First-principles data

## the aqueous oxidation of the Si-P bond of SiH2(OH)-PH2 (a cluster model of phosphorus-doped silicon) by H2O2 with NH3, 3 further explicit waters, etchant at 1 mol/L, its parts already together, multistep oxidation
DLPNO-CCSD(T)/CBS//B3LYP-D4 plus ωB97M-V/SMD solvation results
remark: this method missed its lab check
Gibbs energy of the reactant complex relative to the separated reactants (25 °C): 20.8 kJ/mol
Gibbs energy of the first transition state relative to the separated reactants (Si-O forms, 25 °C): 55.8 kJ/mol
Gibbs energy of the intermediate relative to the separated reactants (adduct, 25 °C): 29.1 kJ/mol
Gibbs energy of the second transition state relative to the separated reactants (P-O forms, Si-P breaks, O-O breaks and H transfer, 25 °C): 46.9 kJ/mol
Gibbs energy of the product complex relative to the separated reactants (25 °C): -372.3 kJ/mol

## a-In-Zn-O (cation ratio In:Zn = 1:2), Zn atom (bonded to 6 O at 2.00 to 2.36 Å), defect-free, melt-quenched sample 3
LAK on r²SCAN geometries results
remark: such values missed their lab check; a learned potential made the glass; the sign means little, as η is near 1
quadrupole coupling C_Q of ⁶⁷Zn: 10.5 MHz

## AlP (F-43m) with O on 3.12% of the P sites (7.6×10²⁰ cm⁻³), periodic array of neutral dopants, at the undoped r2SCAN lattice, site symmetry 3m, no spin-orbit coupling
HSE06 on r²SCAN geometries results
remark: not checked against measurements
shift of the valence band edge on doping (aligned at the host's cores): -0.027 eV
spectral weight kept by the valence band edge: 91 %
share of the valence band edge on O: 0.5 %
spin splitting of the valence band edge (minority minus majority): 0.010 eV
shift of the conduction band edge on doping (aligned at the host's cores): 0.030 eV
spectral weight kept by the conduction band edge: 86 %

## NH3-promoted Si–N hydrolysis of the silicon nitride model cluster Si(NHSiH3)2(NH2)-NHSiH3 in water, with 3 extra explicit water molecules and 1 M etchant, via an associative route
B3LYP-D4/C-PCM results
remark: this method missed its lab check; ωB97M-V's Si-N barriers are far below those from measured etch rates
Gibbs energy rise at 25 °C (between the two points that set ωB97M-V's barrier): 81.1 kJ/mol

## In-Ga-Zn oxide (amorphous, 1:2:1 metal atomic ratio), Zn atom (bonded to 4 O; to 5 O without the defect; 3.66 Å from the defect) at an O vacancy holding one H (charge -1; as H on metal; the missing O was bonded to 1 In and 2 Ga; nearest metals Ga at 1.9 Å, Ga at 1.9 Å, Zn at 3.0 Å, Ga at 3.1 Å and Ga at 3.2 Å)
DFT-r2SCAN results
remark: not checked against measurements; a learned potential made the glass; it may ionize in a larger cell; metals trap two of the electrons, and in HSE06 such forms are almost never as stable as charge +1; includes a lasting rearrangement of the glass; without the cell's charged background, about 0.2 eV higher per unit of positive charge; with the core hole its sign may differ
initial-state Zn 1s binding-energy shift (relative to its element's mean in the defect-free film): -0.01 eV
initial-state Zn 1s binding-energy shift (relative to the same atom without the defect): 0.29 eV

## bare Ni(111), ordered monolayer of the phosphonic acid C7H9O3P (R-PO(OH)2 → RPO3H* + ½ H2, R = benzyl), 3.85 molecules per nm², 2 per cell
optB88-vdW on rev-vdW-DF2 geometries results
remark: not checked against measurements; noisy by about 0.05 eV
work function of the uncoated surface: 5.39 eV

## amorphous phase of Y2O3, one H2 molecule, at rest in the lowest-energy site of one cell, centered 2.28 Å from the nearest atom of the pristine glass, shortest contact H–O 2.05 Å
r²SCAN+rVV10 results
remark: a learned potential made the glass; for the intact gas, which may also react with the glass
harmonic wavenumber of the guest with the glass held still (highest mode): 4030 cm-1
harmonic wavenumber of the guest with the glass held still (2nd highest mode): 950 cm-1
harmonic wavenumber of the guest with the glass held still (3rd highest mode): 700 cm-1
harmonic wavenumber of the guest with the glass held still (4th highest mode): 620 cm-1
harmonic wavenumber of the guest with the glass held still (5th highest mode): 390 cm-1
harmonic wavenumber of the guest with the glass held still (6th highest mode): 340 cm-1

## InGaZnO4 (amorphous, quench rate = 270 K/ps), O atom (bonded to 2 Ga and 1 Zn; 2.33 Å from the defect) at an O vacancy (charge +2; the missing O was bonded to 1 In and 2 Ga; nearest metals Ga at 2.0 Å, In at 2.1 Å, In at 2.8 Å, Ga at 3.0 Å and Ga at 3.1 Å)
LAK on r²SCAN geometries results
remark: such values missed their lab check; a learned potential made the glass
quadrupole coupling C_Q of ¹⁷O: 5.26 MHz